Calculated properties

MgSc6SnN8 in P-42m, neutral N vacancy (next to 3 Sc and 1 Sn), 32-atom cell, from the pure elements | r²SCAN+rVV10 (remark: doubtful: it includes the strain energy of another functional's geometry) | formation enthalpy 3.14 eV
In2GaAlAs4 in Pm, P substituting for As (next to 1 Ga and 3 In), 1 in 16 | DFT-r2SCAN | a-axis length 6.841 Å | unit cell dimension b 4.142 Å | c-axis length 7.173 Å | mean distance between the dopant and its 4 nearest neighbours 2.491 Å | volume change per atom -0.670 %